tantalum rhenium silicide Ta₉ReSi₁₇ in C2; DFT-HSE06; density of states within about 0.4 eV of the Fermi level 0.288 states/eV per atom
HfCuSn intermetallic in I4/mmm, Pb on the Sn site, sublattice concentration 1/10; DFT-PBEsol; density of states within about 0.4 eV of the Fermi level 0.376 states/eV per atom
IrSn₂ intermetallic in Fm3̄m, Pd on the Sn site, sublattice concentration 1/16; HSE03; density of states within about 0.4 eV of the Fermi level 0.415 states/eV per atom
W₃TaSSe₇ in Cm, neutral Se vacancy defect (site 6 of 7), calculated in a cell of 24 atoms; DFT-HSE06 (remark: doubtful: the cells may differ in a second way, such as a distortion that only some of them made, so their differences needn't come from the stated change); density of states within about 0.4 eV of the Fermi level 0.148 states/eV per atom
Zn₂Ag₁₀AsP in I4/mmm; HSE12s; density of states within about 0.4 eV of the Fermi level 0.234 states/eV per atom; energy of mixing from Ag5ZnP and Ag5ZnAs in the P4/mmm structure 0.067 meV/atom
Rh₆SrGe₃Si in P6̄m2, neutral Si self-interstitial, calculated in a cell of 33 atoms; mBEEF; density of states within about 0.4 eV of the Fermi level 0.364 states/eV per atom
BaMg₂Au₂ intermetallic in I4/mmm; OFR2; density of states within about 0.4 eV of the Fermi level 0.501 states/eV per atom
ordered Sn₀.₆Ge₀.₄ in I4̄m2, neutral Sn self-interstitial, calculated in a cell of 30 atoms; DFT-r2SCAN; density of states within about 0.4 eV of the Fermi level 0.113 states/eV per atom